Computed values

Formula	Space group	System	Theory	Result
PdAu3Sn2	C2/m, No. 12	+1.5% biaxial strain parallel to (001)	DFT-PBE	a-axis lattice constant 14.54 Å; lattice parameter b 3.521 Å; unit-cell parameter c 10.13 Å; crystallographic density Dx 12.20 g/cc; average nearest-neighbor distance 2.780 Å; shortest Pd–neighbor distance in the first coordination shell 2.777 Å
ZrTiN2	P4/mmm, No. 123	-	DFT-PBE	E_form -1.68 eV/atom
Ga2In3AlN6	Amm2, No. 38	-	DFT-r2SCAN	computed E_gap 0.93 eV
InGaPAs	Pmm2	+1.5% biaxial strain in the (001) plane, other dimensions held	DFT (LDA)	total energy per atom referenced to zero strain 5.168 meV/atom; avg. in-plane stress (+ = tension) 2.296 GPa
AlAg	Cmmm	-	DFT (LDA)	DOS within ~0.2 eV of EF 0.274 states/eV per atom; mean carrier speed at the Fermi energy 10.24 10⁵ m/s
zinc-blende InP	F-43m, No. 216	+0.5% biaxial strain parallel to (001)	GFN1-xTB (tight binding)	total energy per atom referenced to zero strain 0.317 meV/atom; avg. in-plane stress (+ = tension) 0.382 GPa
CrAl5	R-3c, No. 167	-	PET-OMat-S (machine-learned potential)	frequency of the lowest Γ-point optical mode (negative values denote imaginary frequencies) 139.9 1/cm
MnMgC2O6	R-3, No. 148	-	DFT-PBE	total magnetic moment per atom 0.50 μB/atom